We ran r²SCAN on orthorhombic NdMg2Pt3In3 (Amm2, orthorhombic) and found that its mass density is 9.96 g/cm^3, its energy above the lowest-energy combination of other phases is 62 meV/atom and its electronic DOS g(E_F) is 0.39 per eV per atom.

We ran r2SCAN+rVV10 on monoclinic (HPOF2)(PF3) (P21/m, monoclinic) and found that its mass density is 2.25 g/cm^3, its energy above the lowest-energy combination of other phases is 50 meV/atom and its crystal binding energy relative to isolated atoms is 4.08 eV/atom.

We ran r²SCAN on half-Heusler CePtBi and found that its mass density is 11.16 g/cm^3, its energy above the lowest-energy combination of other phases is -96 meV/atom and its crystal binding energy relative to isolated atoms is 5.10 eV/atom.

When rhombohedral dinickel trioxide (R-3c, rhombohedral) is calculated with r²SCAN, the mass density is 6.17 g/cm^3, the crystal binding energy relative to isolated atoms is 4.63 eV/atom and the electronic DOS g(E_F) is 0.32 per eV per atom. Measurements on Ni2O3 (phase not stated) find a density of 4.8 g/cm³.